Within PBE, YScAlN₃ in #156 is found to have a computed smallest direct gap of 1.515 eV.